## AlN, Li–Ti defect pair (Li_Al–Ti_Al), charge -2, spin 1/2, about Cs symmetry, nucleus: Al with 4 N at 1.83 to 1.90 Å, 2.95 Å from the atom with the most spin, mean of 2 alike
HSE06 results
remark: the isotropic part lacks core polarization
a_iso(²⁷Al): 12.8 MHz
²⁷Al anisotropic hyperfine constant b (A∥ = a + 2b): 0.58 MHz

## bare Re(0001), ordered monolayer of the carboxylic acid C11H5F17O2 (R-COOH → RCOO* + ½ H2, R = 1H,1H,2H,2H-perfluorodecyl)
BEEF-vdW on rev-vdW-DF2 geometries results
remark: not checked against measurements; a small difference, which magnifies errors
ΔE per added molecule (2.54 → 3.05 molecules/nm², ΔE < 0 favorable): -2.2 eV
ΔE per added molecule (3.05 → 3.81 molecules/nm², ΔE < 0 favorable): -1.8 eV

## SiMe2(NMe2)2 adsorbed on chlorinated monoclinic HfO2(-111), with 2.3 terminal Cl and 6.9 bridging Cl per nm², not dissociated, surface concentration 0.76E14 cm-2
r2SCAN+rVV10 results
smallest interatomic distance between non-bonded adsorbate H and surface Hf atoms: 3.51 Å
largest Δr(Si–N) upon adsorption: 0.013 Å

## bare Ta(110), Si atom (bonded to 3 C and Cl) of intact adsorbed SiMe3Cl, coverage 0.81 per nm²
PBEsol ΔSCF on r2SCAN+rVV10 geometries results
remark: not checked against measurements; at best metastable, as a reacted form is lower; a charge-transfer final state, so the main line may lie higher
Si 2p3/2 CLS (reference: Si bonded to 3 C and Cl in gaseous SiMe3Cl, adsorbate-free surface WF added): -0.84 eV

## Hg-substituted GaAs (F-43m, 1.56% Hg occupancy on the Ga site, 3.4×10²⁰ cm⁻³), neutral dopants in a periodic supercell, undoped r2SCAN lattice parameters, without SOC
LAK on r2SCAN geometries results
remark: not checked against measurements
hole Fermi energy Ev − EF of the undoped host at equal hole density in the rigid-band approximation: 0.141 eV
Fermi-level DOS of the undoped crystal in the rigid-band approximation (RBA) at the same hole density p: 3.7e+21 per eV per cm³

## vacancy-compensated In-doped Pca2₁ HfO2, In on 6.25% of cation sites and vacancies on 1.56% of O sites, (001) film, -2% biaxial strain, one Hf30In2O63 SQS, lowest-barrier unconstrained switching path found, 32 f.u.
HSE06 on r2SCAN+rVV10 geometries results
theoretical band gap Eg (at the transition state): 5.5 eV

## YF3(010) with one added YF3 unit, reaction Y(CH3)2* + F* + CH4(g) → Y(CH3)3* + HF(g) at the added Y atom (originally bonded to 6 F), 1.66 nm² surface cell
ωB97M-V//r2SCAN+rVV10 results
remark: not checked against measurements
reaction energy of ligand uptake: 3.21 eV

## an adatom of H on free-standing monolayer WSi2N4
rev-vdW-DF2 results
remark: not checked against measurements
formation energy of the neutral defect relative to gas-phase H2: 1.49 eV

## β-Ga2O3, substitutional Mo impurity at the Ga site, Ga site, CN = 6 (O), d_avg = 2.00 Å, M = 1 μB (q = +2), 2 μB (q = +1)
HSE06 results
remark: from an extrapolated curve; such barriers missed their lab check, and real ones can be far lower
classical electron capture barrier at charge +2 from the configuration coordinate diagram: 0.34 eV

## Al2O3 (space group R-3c, No. 167), (10-14)-oriented surface, corundum-type structure, 17.8 Å slab, relaxed in the 1×1 cell, a cut that shares one atomic plane's atoms between the two sides, with O outermost on both sides, for the Al atom 0.94 Å below the outermost atom
r2SCAN results
vertical shift from the bulk lattice site (positive towards the vacuum): 0.10 Å
lateral atomic relaxation from the bulk-truncated position: 0.12 Å
QTAIM atomic charge: 2.50 e
closest Al-O contact: 1.726 Å

## SiO2/Si(110) stack, Si atom (bonded to 1 O at 1.61 Å and 3 Si at 2.33 Å; bonded to the added O; 6.4 Å into the Si from the interface) at interstitial O (charge 0; 7.9 Å into the Si from the interface) in a stack
r2SCAN ΔSCF on HSE06 geometries results
remark: atoms' shifts narrowly missed their lab check; one small model of the interface; the frozen core made Si's shifts 12% too large in test molecules
silicon 2p core-electron binding energy relative to its average inside the Si with the defect absent: 0.61 eV

## (101)-oriented alpha-cristobalite SiO2 with 4.9 Q3 Si-OH surface sites per nm², band of the Hf-O stretch of O bonded to Hf and Ta (one mode per cell) at the reacting site after the step Ta-O-H* + HfCl4 → Ta-O-HfCl3* + HCl (earlier: TaCl5 binds at O-H and loses Cl as HCl, then H2O replaces the grafted group's Cl with OH, releasing HCl (four times)), cell area 1.6 nm²
rev-vdW-DF2 results
remark: the product may have lower forms
average length of the stretching bonds: 2.013 Å

## a shorted capacitor of polar (Pca21) HfO2 (001) between W(110) electrodes, 8 cation planes thick, bcc W strained to fit the film, abrupt single-domain model, polarization counted from cubic fluorite, with 1 O removed for each outermost cation at its top interface, polarized away from the top interface, at the interface that the polarization points toward
r2SCAN+rVV10 results
remark: not checked against measurements
areal density of O(film)–W(electrode) contacts: 8.9 per nm²
length of the shortest contact between oxygen in the film and tungsten in the electrode: 2.03 Å
mean separation of film O and electrode W atoms in contact across the interface: 2.11 Å
areal density of Hf(film)–W(electrode) contacts: 30.6 per nm²
length of the shortest contact between hafnium in the film and tungsten in the electrode: 2.82 Å
mean separation of film Hf and electrode W atoms in contact across the interface: 3.27 Å

## the reaction Ni(CH3CH(CH2)NC(CH3)NCH(CH3)CH3)(iPr-amd)* → Ni(iPr-amd)* + CH3CH(CH2)NC(CH3)NCH(CH3)CH3* on Ni/Si-terminated NiSi(010) (axes b < a < c), iPr-amd: N,N'-diisopropylacetamidinate
r2SCAN+rVV10//rev-vdW-DF2 results
remark: the same calculation in rev-vdW-DF2 missed its lab check; the surface itself rearranges; no saddle, as the path falls straight to the products
energy of the highest point on the proposed path relative to the adsorbed reactant: 0.07 eV

## 4H-SiC (space group P63mc), Sc on Si's site next to interstitial O, 4H polytype, charge +1, spin 1, on the quasi-cubic site of Si, about C1 symmetry, nucleus: Si with 4 C at 1.83 to 1.88 Å, 1.83 Å from the atom with the most spin, mean of 2 alike
DD-PBE0 on HSE06 geometries results
remark: the ground state is unsure
local spin population from Voronoi analysis: 0.007 electrons

## aqueous-phase reaction Ge(SiH3)2(OH)-GeH3 + HF2⁻ (Ge–Ge cleavage, SiGe cluster model), 3 extra explicit H2O, [etchant] = 1 M, direct route, no adduct
r2SCAN-D4/SMD//B3LYP-D4 results
remark: this method missed its lab check
Gibbs free energy of association of the separated reactants into the reactant complex at 25 °C: 15.4 kJ mol⁻¹
free energy at 25 °C of the bond-cleaved intermediate with a new group on the centre, relative to the isolated reactants: 110.4 kJ mol⁻¹
ΔG‡(TS2, H transfer) measured from the separated reactants at 25 °C: 113.7 kJ mol⁻¹

## fluorinated wurtzite ZnO(0001), with 5.6 bridging F per nm², O atom (in C2H3O2; bonded to C, and to Zn of the surface; one of 2 alike) of reacted acetic acid (split into C2H3O2 (on Zn) and H (on F)), surface concentration Γ = 0.92 nm⁻²
HSE06 ΔSCF on r2SCAN+rVV10 geometries results
remark: not checked against measurements; the slab has an unscreened polarization field; other products may be lower
ΔBE(O 1s) vs. O bonded to C in AcOH(g): -1.03 eV

## the reaction CHNH* → CH* + NH* on Al/Ni-terminated NiAl(110) precovered with 5.3 Al(CH3) per nm², 0.94 nm² cell
r2SCAN+rVV10//rev-vdW-DF2 results
remark: the same calculation in rev-vdW-DF2 missed its lab check on clean surfaces' barriers; an adsorbed state may be short-lived
reverse barrier height, Eb,rev, from products at infinite separation on the surface: 1.40 eV

## Ni, In-vacancy complex (In_Ni–V_Ni), in the lowest-energy configuration along its migration path
PBEsol results
remark: the same calculation in RPBE missed its lab check
relaxation volume: 4.3 Å^3

## Cl_O defect in melt-quenched amorphous InGaZnO4 (quench rate: 270 K/ps), per-site values, averaged
HSE06 (relaxed in HSE06) results
remark: a learned potential made the glass; not checked against measurements; some of its traps are shallow in r2SCAN, and may ionise in a larger cell
(1−/1+) transition level below the conduction band: -0.49 eV

## h-BN (space group P63/mmc), vacancy of N, net spin 1 μB at charge 0 and 0 μB at charge -1
HISS results
remark: such values missed their lab check
emission linewidth at 0 K for electron capture by the 0 charge state: 0.46 eV
emission linewidth at 0 K for hole capture by the -1 charge state: 0.56 eV

## clean (110) surface of W, reaction AlHMe2 → AlMe2* + H* (dissociative adsorption), 1.13 nm² surface cell
RPBE//r2SCAN+rVV10 results
remark: r2SCAN+rVV10 missed its lab check on barriers; a barrierless path may exist; a lower path may exist
activation barrier relative to the adsorbed state: 0.12 eV
energy of the transition state above the separated reactants: -1.74 eV
reverse reaction barrier: 0.18 eV

## hydroxylated monoclinic ZrO2(-111) surface carrying 4.5 bridging OH per nm², ordered monolayer of the silanetriol C8H20O3Si (O-H* + R-Si(OH)3 → O-Si(OH)2R* + H2O, R = octyl), 2.25 molecules/nm², 1 per cell
rev-vdW-DF2 results
remark: not checked against measurements; the silanes aren't cross-linked; protons moved, so the layer isn't quite the equation's product; includes a rearrangement of the surface
per-molecule reaction energy ΔEr (from the uncoated surface and gaseous reactant, ΔEr < 0 favorable): -2.00 eV
areal reaction energy ΔE/A (uncoated surface and gas as reference, ΔE < 0 favorable): -4.5 eV/nm²

## bare Cu(111) slab, C atom (in a molecule with no bond to the surface; bonded to 3 H and C; one of 3 alike) of intact adsorbed NEt3, surface concentration Γ = 1.14 nm⁻²
r2SCAN ΔSCF on r2SCAN+rVV10 geometries results
remark: not checked against measurements; the hole is probably overscreened in this small cell; a charge-transfer final state, so the main line may lie higher
core-level C 1s binding-energy shift (relative to C bonded to 3 H and C in gaseous NEt3, after adding the adsorbate-free surface's work function): -0.59 eV
final-state (screening) part of the C 1s shift (relative to C bonded to 3 H and C in gaseous NEt3, after adding the adsorbate-free surface's work function): -1.86 eV

## HfB2 (space group P6/mmm), Zn on Hf's site
r2SCAN results
partial charge on zinc from Bader analysis: 0.89 e
Zn magnetic moment: 0 μB
relaxation volume: -1.5 Å^3
closest Zn-B contact: 2.50 Å
closest Zn-Hf contact: 3.11 Å

## activated complex in the gas-phase protolytic reaction In(CH3)3 + HN(CH3)2 → In(N(CH3)2)(CH3)2 + CH4, on the singlet potential energy surface
ωB97X-D3(BJ) results
imaginary frequency magnitude: 1555 cm⁻¹
length of the additional In-H bond between the two reactants: 2.07 Å
In-H MBO (additional reactant–reactant bond): 0.12
net Hirshfeld charge on the first reactant moiety: 0.04 e

## amorphous Ga-Zn mixed oxide with a molar Ga-to-Zn ratio of 1:5, O atom (bonded to 4 Zn; 2.69 Å from the defect) at an O vacancy holding one H (charge +1; as H on metal; the missing O was bonded to 5 Zn; nearest metals Zn at 2.1 Å, Zn at 2.1 Å, Zn at 2.4 Å, Zn at 2.4 Å and Zn at 2.8 Å)
LAK on r2SCAN geometries results
remark: such values missed their lab check; a learned potential made the glass
C_Q (e²qQ/h) of ¹⁷O: -3.00 MHz

## MgO, Li–N defect pair (Li_Mg–N_O), charge 0, spin 1, about C2v symmetry, nucleus: Mg with 5 O at 2.00 to 2.09 Å and 1 N at 2.25 Å, 2.25 Å from the atom with the most spin
DD-PBE0 on HSE06 geometries results
remark: the isotropic part lacks core polarization
A_iso(²⁵Mg): 0.52 MHz
anisotropic ²⁵Mg hyperfine coupling constant b (A∥ = a + 2b): -0.83 MHz

## Ti(CH3)Cl3 on Al-terminated Al3Ti(110) with a preadsorbed C2H5 density of 5.7 × 10¹⁴ cm⁻², surface cell area 1.4 nm²
optB88-vdW//rev-vdW-DF2 results
remark: the same calculation in rev-vdW-DF2 missed its lab check on clean surfaces; an adsorbed state may be short-lived
energy of adsorption (negative = exothermic): -0.52 eV

## TiSi (space group Pnma, No. 62), P trapped at a vacancy of Ti
r2SCAN+rVV10 on rescaled r2SCAN geometries results
remark: not checked against measurements
common logarithm of the vacancy content per matrix atom that puts half of the P in P–vacancy complexes at 100 °C: -39.7
common logarithm of the vacancy content per matrix atom that puts half of the P in P–vacancy complexes at 400 °C: -22.2
common logarithm of the vacancy content per matrix atom that puts half of the P in P–vacancy complexes at 800 °C: -14.1

## Si dangling bond back-bonded to two Si and one O near the HfSiO4/Si(001) interface, 0.7 Å into the Si from interface 1, the upper (001) face of Si against HfSiO4, total charge +1, reaction: Si-H + H on an anion → bare Si + H2
r2SCAN results
remark: one path at one site in one model; the reactants have a lower arrangement; the same calculation in HSE06 missed its lab check
E_rel of the initial state (ref. neutral DB alone, H2(g) and one hole at the Si VB edge): -0.45 eV

## CaMgSi2O6 in the amorphous state, reaction Si-O + NH3 → Si-NH2 + H-O of one molecule with one Si-O bond, at one 1.6 Å bond picked as typical, with the attacked Si bonded to 4 O, and the leaving O to 1 Si, 1 Mg and 1 Ca at angles of 118° and 144° to the bond
PBE0-D3(BJ) on r2SCAN+rVV10 geometries results
remark: the same calculation in r2SCAN+rVV10 missed its lab check on reaction energies; a learned potential made the glass; other bonds change too; the search is unsure in glasses with a metal
reaction energy relative to the gas-phase molecule and the pristine glass (negative = exothermic): 0.89 eV